Calculated properties

Hf diffusion along the Σ3 (111)[1-10] symmetric tilt grain boundary in fcc Cu by RPBE (remark: the same calculation in r2SCAN missed its lab check) → E_m of the Hf–vacancy complex on Cu sites, ∥ [1-10] 0.57 eV, E_m of the Hf–vacancy complex on Cu sites, ∥ [11-2] 0.57 eV